## reactant complex of the gas-phase protolysis Co(tmeda)Cl2 + (CH3)3CNH2 → Co((CH3)3CNH)(tmeda)Cl + HCl, quartet; tmeda: tetramethylethylenediamine
ωB97X-D3(BJ) results
cobalt–chlorine distance for the bond that the reaction cleaves: 2.32 angstrom
MBO of the Co–Cl bond that breaks in the reaction: 0.71
hydrogen–nitrogen distance for the bond that the reaction cleaves: 1.02 angstrom
MBO of the H–N bond that breaks in the reaction: 0.92
d(Co–N) for the bond formed by the reaction: 2.19 angstrom
Co-N MBO (bond formed on reaction): 0.38